Formula	Space group	Case	Method	Remark	Result
Mo3ScCo8	C2	far pair	r2SCAN meta-GGA	doubtful	electronic density of states near the Fermi level (within about 0.4 eV) 0.821 states/eV per atom; spin polarisation in the vicinity of the Fermi level -1.33 %; net spin magnetic moment per cell 12.36 Bohr magnetons; highest spin magnetic moment among all atomic sites 1.780 Bohr magnetons
HfGe	Fm-3m	-	DFT (PBEsol)	-	electronic density of states near the Fermi level (within about 0.4 eV) 0.264 states/eV per atom
La4Al3Ga	C2/m	-	r2SCAN meta-GGA	-	electronic density of states near the Fermi level (within about 0.4 eV) 0.595 states/eV per atom; arithmetic mean of the Voigt and Reuss shear moduli 34.83 GPa; VRH-averaged elastic modulus E 86.26 GPa; enthalpy of mixing ΔH<sub>mix</sub> from the Cmcm end members LaAl and LaGa 11.47 meV/atom; ν<sub>H</sub> 0.238; speed of sound (longitudinal, polycrystalline) 4.261 km s⁻¹
Co<sub>6</sub>TaSi<sub>6</sub>	No. 191	-	HSE06 hybrid DFT	-	electronic density of states near the Fermi level (within about 0.4 eV) 0.260 states/eV per atom
Nb3CoC4	Pm-3m	-	r2SCAN+rVV10	-	electronic density of states near the Fermi level (within about 0.4 eV) 0.342 states/eV per atom; spin polarisation in the vicinity of the Fermi level 13.19 %; highest spin magnetic moment among all atomic sites 1.261 Bohr magnetons
ZrFe4Al8	C2/m	neutral Fe-on-Al antisite (14-fold site), 26-atom cell	DFT (PBEsol)	doubtful: it relaxed to a cell whose proportions differ from the given one's by over 8%	electronic density of states near the Fermi level (within about 0.4 eV) 0.606 states/eV per atom; spin polarisation in the vicinity of the Fermi level -21.74 %; net spin magnetic moment per cell 12.52 Bohr magnetons; highest spin magnetic moment among all atomic sites 2.408 Bohr magnetons
Ir<sub>3</sub>Y<sub>5</sub>	No. 193	-	HISS	-	electronic density of states near the Fermi level (within about 0.4 eV) 0.565 states/eV per atom
SnCa<sub>4</sub>P	No. 123	Ga<sub>Sn</sub>, on 1 of 4 sublattice sites	r2SCAN meta-GGA	-	electronic density of states near the Fermi level (within about 0.4 eV) 0.344 states/eV per atom
In<sub>7</sub>AgBa<sub>2</sub>	No. 115	neutral V<sub>In</sub> (site 1 of 5), 30-site supercell	r2SCAN+SOC	-	electronic density of states near the Fermi level (within about 0.4 eV) 0.409 states/eV per atom
PdIrCa<sub>6</sub>Sr<sub>2</sub>	No. 225	neutral V<sub>Sr</sub>, 30-site supercell	DFT (PBEsol)	-	electronic density of states near the Fermi level (within about 0.4 eV) 0.728 states/eV per atom
D024 Pt<sub>3</sub>Ti	No. 194	Hf<sub>Pt</sub> (site 1 of 2), on 1 of 24 sublattice sites	r2SCAN meta-GGA	-	electronic density of states near the Fermi level (within about 0.4 eV) 0.538 states/eV per atom
Ca<sub>5</sub>Sr<sub>3</sub>	No. 166	neutral V<sub>Ca</sub> (site 1 of 3), 32-site supercell	r2SCAN+D3(BJ)	-	electronic density of states near the Fermi level (within about 0.4 eV) 1.132 states/eV per atom
MoRu2Ni	P4/mmm	Zn substituting for Ni, 1 in 8	GAM	-	electronic density of states near the Fermi level (within about 0.4 eV) 0.942 states/eV per atom
W<sub>3</sub>TaSe<sub>5</sub>Te<sub>3</sub>	No. 6	neutral Ta<sub>W</sub> (next to 3 Se and 3 Te), 24-site supercell	rVV10	-	electronic density of states near the Fermi level (within about 0.4 eV) 0.415 states/eV per atom
Ca<sub>3</sub>N	No. 193	-	DFT-LDA	-	electronic density of states near the Fermi level (within about 0.4 eV) 0.566 states/eV per atom
IrTiSr	No. 129	vanadium atom occupying a Ti lattice site, on 1 of 8 sublattice sites	DFT (PBEsol)	-	electronic density of states near the Fermi level (within about 0.4 eV) 0.932 states/eV per atom
Cu2GeS3	Cm	Pd substituting for Ge, 1 in 5	r2SCAN+D3(BJ)-ATM	-	electronic density of states near the Fermi level (within about 0.4 eV) 0.281 states/eV per atom
Sn<sub>4</sub>S<sub>3</sub>SeTe<sub>4</sub>	No. 156	neutral V<sub>Sn</sub> (site 1 of 4), 36-site supercell	HSE06+D3(BJ)	-	electronic density of states near the Fermi level (within about 0.4 eV) 0.170 states/eV per atom
RhFeNb<sub>6</sub>	No. 200	neutral Fe<sub>Rh</sub>, 32-site supercell	DFT (PBEsol)	-	electronic density of states near the Fermi level (within about 0.4 eV) 0.870 states/eV per atom
Ni<sub>6</sub>Pd<sub>2</sub>PtCa<sub>3</sub>	No. 12	Co<sub>Ni</sub>, on 1 of 18 sublattice sites	r2SCAN meta-GGA	-	electronic density of states near the Fermi level (within about 0.4 eV) 0.722 states/eV per atom; spin polarisation in the vicinity of the Fermi level -48.72 %; net spin magnetic moment per cell 9.895 Bohr magnetons; highest spin magnetic moment among all atomic sites 1.943 Bohr magnetons
Fe3Pt4Cu	P4/mmm	Mn substituting for Fe (site 2 of 2), 16.7% Mn	rMS-RPBEl	-	electronic density of states near the Fermi level (within about 0.4 eV) 0.735 states/eV per atom; spin polarisation in the vicinity of the Fermi level -17.27 %; net spin magnetic moment per cell 20.89 Bohr magnetons; highest spin magnetic moment among all atomic sites 3.608 Bohr magnetons
BiY<sub>2</sub>O<sub>2</sub>	No. 139	In<sub>Y</sub>, on 1 of 10 sublattice sites	r2SCAN+D3(BJ)-ATM	-	electronic density of states near the Fermi level (within about 0.4 eV) 0.125 states/eV per atom
Pd<sub>12</sub>W	No. 204	-	DFT (PBEsol)	-	electronic density of states near the Fermi level (within about 0.4 eV) 1.126 states/eV per atom; arithmetic mean of the Voigt and Reuss shear moduli 58.23 GPa; VRH-averaged elastic modulus E 158.7 GPa; elastic stiffness constant C<sub>11</sub> 287.4 GPa; elastic stiffness constant C<sub>12</sub> 145.3 GPa; elastic stiffness constant C<sub>44</sub> 50.99 GPa
Rh<sub>2</sub>SrAs<sub>2</sub>	No. 14	Y<sub>Sr</sub>, on 1 of 8 sublattice sites	r2SCAN+D3(BJ)	-	electronic density of states near the Fermi level (within about 0.4 eV) 0.429 states/eV per atom
LaSnBi2	P4/mmm	neutral Sn interstitial, 32-atom cell	WC	-	electronic density of states near the Fermi level (within about 0.4 eV) 0.522 states/eV per atom
V<sub>3</sub>Ti<sub>3</sub>W<sub>2</sub>Si<sub>8</sub>	No. 25	Mn<sub>W</sub> (next to 6 Si, 2 Ti and 4 W), on 1 of 4 sublattice sites	DFT (PBEsol)	-	electronic density of states near the Fermi level (within about 0.4 eV) 0.632 states/eV per atom
Mg4Au3Cu	R-3m	Ga substituting for Au (14-fold site), 1 in 12	WC	-	electronic density of states near the Fermi level (within about 0.4 eV) 0.294 states/eV per atom
Fe<sub>4</sub>CaSb<sub>12</sub> skutterudite	-	neutral Ca<sub>i</sub>, 34-site supercell	r2SCAN meta-GGA	doubtful	electronic density of states near the Fermi level (within about 0.4 eV) 0.372 states/eV per atom; spin polarisation in the vicinity of the Fermi level 7.44 %; net spin magnetic moment per cell 0.769 Bohr magnetons; highest spin magnetic moment among all atomic sites 1.164 Bohr magnetons
Sr2Au3ZnGa4	P-4m2	neutral Sr vacancy, 40-atom cell	r2SCAN meta-GGA	-	electronic density of states near the Fermi level (within about 0.4 eV) 0.444 states/eV per atom
BaMnNiP2	I-4m2	-	DFT (PBEsol)	-	electronic density of states near the Fermi level (within about 0.4 eV) 0.610 states/eV per atom; arithmetic mean of the Voigt and Reuss shear moduli 61.99 GPa; VRH-averaged elastic modulus E 153.0 GPa; elastic stiffness constant C<sub>11</sub> 199.9 GPa; elastic stiffness constant C<sub>12</sub> 57.58 GPa; elastic stiffness constant C<sub>13</sub> 59.14 GPa
PdCuP2O7	C2	-	LDA+U	not the ground state	electronic density of states near the Fermi level (within about 0.4 eV) 0.187 states/eV per atom; spin polarisation in the vicinity of the Fermi level -20.06 %; highest spin magnetic moment among all atomic sites 0.738 Bohr magnetons
Cu<sub>4</sub>ScMg	No. 216	Ag<sub>Mg</sub>, 12.5% Ag-doped	HSE06 hybrid DFT	-	electronic density of states near the Fermi level (within about 0.4 eV) 0.377 states/eV per atom